{"formula": "Zn0.76Sn0.18Ga0.06O1.21 glass", "xc": "r2SCAN+rVV10", "remark": "a learned potential made the glass", "density [g/cm³]": 5.840, "Young's modulus [GPa]": 98.827, "mean coordination of the cations": 4.528, "mean bond length [Å]": 1.999, "formation energy [eV/atom]": -1.629}
{"formula": "Se0.61S0.31Ge0.08 glass", "xc": "r2SCAN+rVV10", "remark": "a learned potential made the glass; its conductivities tend to be high", "Cahill-Pohl minimum thermal conductivity at 300 K [W/(m K)]": 0.25, "Cahill-Pohl minimum thermal conductivity at high temperature [W/(m K)]": 0.26, "longitudinal speed of sound [km/s]": 2.15, "transverse speed of sound [km/s]": 1.12}
{"formula": "amorphous As10In6Te76Se8", "xc": "r2SCAN+rVV10", "remark": "a learned potential made the glass; this method failed its lab check; its conductivities tend to be low", "Allen-Feldman thermal conductivity at 300 K [W/(m K)]": 0.140, "thermal diffusivity at 300 K [mm²/s]": 0.120}
{"formula": "C0.41Si0.39N0.13O0.07 glass (mass density 2.547 g cm⁻³)", "xc": "r2SCAN+rVV10", "remark": "a learned potential made the glass; this method failed its lab check; its conductivities tend to be low", "Allen-Feldman thermal conductivity at 300 K [W/(m K)]": 1.09, "thermal diffusivity at 300 K [mm²/s]": 0.561}
{"formula": "silicon aluminum oxynitride glass (Al/(Si+Al) = 0.21, N/(N+O) = 0.34)", "xc": "a learned potential", "density [g/cm³]": 2.631, "number density [atoms/nm³]": 78.796, "mean coordination of the cations": 4.033}
{"formula": "glassy W0.68Fe0.16Mo0.16", "xc": "r²SCAN", "remark": "a learned potential made the glass", "density [g/cm³]": 15.922, "mean coordination": 12.887, "mean bond length [Å]": 2.840, "formation energy [eV/atom]": 0.376}
{"formula": "S0.44Te0.35Ge0.21 glass", "xc": "r2SCAN+rVV10", "remark": "a learned potential made the glass; the alloy has partly unmixed", "harmonic heat capacity (500 K) [J/(g K)]": 0.326, "harmonic heat capacity (600 K) [J/(g K)]": 0.329}
{"formula": "Hf0.56Al0.44O1.78 glass", "xc": "r²SCAN", "remark": "a learned potential made the glass", "static dielectric constant": 15.357}
{"formula": "Ti0.73Hf0.27Ox glass", "xc": "r2SCAN+rVV10", "remark": "a learned potential made the glass", "harmonic heat capacity (100 K) [J/(g K)]": 0.176, "harmonic heat capacity (150 K) [J/(g K)]": 0.280, "harmonic heat capacity (200 K) [J/(g K)]": 0.364, "harmonic heat capacity (250 K) [J/(g K)]": 0.428, "harmonic heat capacity (300 K) [J/(g K)]": 0.475, "harmonic heat capacity (400 K) [J/(g K)]": 0.536}
{"formula": "amorphous Al70Hf22Si8 oxynitride with 34% N", "xc": "r2SCAN+rVV10", "remark": "a learned potential made the glass; this method failed its lab check; its conductivities tend to be low", "Allen-Feldman thermal conductivity (600 K) [W/(m K)]": 1.29}
{"formula": "amorphous Si90Al10 oxynitride with 67% N", "xc": "r2SCAN with HSE06's shift", "remark": "a learned potential made the glass", "calculated Tauc gap [eV]": 4.877, "refractive index at 633 nm": 1.889}
{"formula": "amorphous Ge50Si14Se36", "xc": "r2SCAN+rVV10", "remark": "a learned potential made the glass", "density [g/cm³]": 4.52}